At the DFT-PBEsol level, CdMgO₃Zn in Cm, No. 8 (+1.5% equibiaxial strain in (001)) shows a calculated E_g (direct) of 0.744 eV.

At the LDA+U level, rhodochrosite (CMnO₃) in R3̄c, No. 167 (-1% equibiaxial strain in (101̄0)) shows a calculated E_g (direct) of 3.716 eV.